DFT results

- hydroxylated α-Al2O3(0001), with 15.3 bridging OH per nm², Ni atom (in C5H5Ni; bonded to 5 C, and to 3 O of the surface) of the adsorbed product of the step O-H* + NiCp2 → O-Ni(C5H5)* + CpH, coverage 0.73 per nm²: HSE06 ΔSCF on r2SCAN+rVV10 geometries (remark: its lab check passed, but had no case like this; its calibration, in a metal, may not carry over; the product may have lower forms; about the mean of a spin-split line; functionals disagree widely; less sure for a transition metal in a compound) Ni 2p3/2 BE (vs. E$_{vac}$ of the adsorbate-free surface, one-point calibration to experiment) 859.24 eV